Calculated properties

| Compound | Space group | System | Method | Cell length a [Å] | b-axis length [Å] | Unit cell dimension c [Å] | Average distance from the dopant site to its 6 nearest neighbors [Å] | per-atom volume change ΔV/V$_{0}$ [%] |
|---|---|---|---|---|---|---|---|---|
| V$_{3}$SiC | Cmcm | N on the C site (N$_{\mathrm{C}}$), substitution level 1/6 | r2SCAN meta-GGA | 3.038 | 9.714 | 7.739 | 2.008 | -0.335 |